Compound; Space group; Case; Method; Remark; Highest-frequency Γ mode without LO–TO splitting [cm^-1]
rhombohedral Y3Si2; No. 166; -; HSE06+D3(BJ); without LO-TO splitting; 278
hexagonal ordered Y2In0.5Al0.5; No. 187; -; hybrid DFT (HSE06); without LO-TO splitting; 231
tetragonal Ga2AlP2As; No. 119; -; DFT (r2SCAN); without LO-TO splitting; 439
orthorhombic HfTaNbAl9; No. 42; -; DFT (PBEsol); without LO-TO splitting; 370
rhombohedral InGa4As2Sb3; No. 160; +1.5% uniaxial deformation along [0001]; DFT (PBEsol); without LO-TO splitting; 245
cubic TaW; No. 227; -; DFT (LDA); without LO-TO splitting; 201
orthorhombic VRuO4; No. 65; -; CHGNet 0.3.0 (machine-learned potential); "doubtful: it relaxed to a cell whose proportions differ from the given one's by over 8%; without LO-TO splitting"; 547
tetragonal YGa4N5; No. 87; -; DFT (r2SCAN); without LO-TO splitting; 693